According to r2SCAN+U, tetragonal Mg4 Ni2 O11 U2 (I4/mmm) has a calculated smallest direct gap of 1.59 eV.
At the DFT-PBE level, orthorhombic Cu2 Lu1 (Imma) shows a bulk modulus B of 91 GPa.
According to r2SCAN+rVV10, orthorhombic Mn2 N2 O1 Si1 (Cmc2₁) has a density of 4.41 g/cm³ and a cohesive energy of the solid of 5.31 eV/atom.
At the r2SCAN+U, with Eu²⁺ and U = 5 eV level, monoclinic Al1 Br1 Eu2 S3 (P2₁) shows a r2SCAN+U bandgap with 4f electrons treated as valence of 1.95 eV.